Calculated properties

In3NAs2 (P3m1), -1% biaxial strain in the (10-10) plane / DFT-HSE06 / volume: 24 Å³ per atom